According to WC, the (100) surface plane of La-Rh-Ga compound LaRhGa (No. 129) (6.4 Å thin film) has a DOS within ~0.2 eV of E_F of 0.716 states/eV per atom.

At the DFT (PBEsol) level, the (11-20) surface plane of strontium silver telluride (SrAg2Te2) (No. 164) (6.9 Å thin film) shows a surface energy of 0.41 J/m2.

According to MACE-MPA-0+D3(BJ) (machine-learned potential), Mg2Zn2SSeTe2 (No. 81) has a C44 of 25.78 GPa, a maximum phonon frequency at Γ (simulation cell) of 346.3 cm⁻¹, a Poisson's ratio from the Hill-averaged bulk and shear moduli of 0.338, a polycrystalline longitudinal elastic wave velocity v_l of 4.190 km/s, an isotropic aggregate V_S of 2.073 km/s and a Θ_D (elastic) of 232.7 K.

According to DFT (r2SCAN), the (100) surface plane of V-Ni compound VNi3 (No. 59) (8.1 Å thin film) has a ⟨d_NN⟩ of 2.395 angstrom, a geometric slab thickness excluding atomic radii of 6.085 angstrom and a separation of the closest pair of atoms of 2.360 angstrom.

At the hybrid DFT (HSE06) level, a neutral Al-on-Ni antisite in NbRuNiAl (I-4m2) (32-atom cell) shows a DOS within ~0.4 eV of E_F of 0.349 states/eV per atom.

At the PET-OMat-S (machine-learned potential) level, the Fe-Co compound Fe2Co (No. 187) shows a volume of 10.1 A^3/atom.

At the BLYP level, a neutral tantalum-on-niobium antisite defect in titanium tantalum niobium carbide (TiTa2NbC3) (No. 160) (relative to the pure elements, supercell of 28 atoms) (remark: doubtful: it includes the strain energy of another functional's geometry) shows a defect formation enthalpy ΔH_f of -0.04 eV.

At the SOGGA11 level, a neutral vacant gold site in Mg-Y-Au-Cu compound Mg3Y3Au2Cu (No. 157) (relative to the pure elements, supercell of 27 atoms) (remark: doubtful: it includes the strain energy of another functional's geometry) shows a defect formation enthalpy ΔH_f of 2.40 eV.

According to DFT (LDA), the (11-20) surface plane of CdGaAsS (No. 160) (16.2 Å thin film) has a CBM depth below vacuum of 4.55 eV.

According to DFT (r2SCAN), the (001) surface plane of yttrium copper phosphide (YCu3P2) (No. 12) (19.0 Å thin film) (remark: doubtful: it includes the strain energy of another functional's geometry) has a surface energy of 1.00 J/m2.

At the SevenNet-l3i5 (machine-learned potential) level, a neutral vacant iron site (next to 2 Co, 4 Fe and 2 Mn) in Mn-Fe-Co compound MnFe6Co (No. 139) (relative to the pure elements, supercell of 32 atoms) (remark: doubtful: it relaxed to a cell whose proportions differ from the given one's by over 8%) shows a defect formation enthalpy ΔH_f of 1.24 eV.

According to DFT (r2SCAN), tin replacing antimony (site 4 of 4) in HgGa4Sb4Se (No. 8) (1 of 12 replaced) has a lattice constant a of 7.515 angstrom, a b of 4.343 angstrom, a lattice parameter c of 17.92 angstrom, an average distance from the dopant site to its 4 nearest neighbors of 2.638 angstrom and a change in average atomic volume of 0.076 %.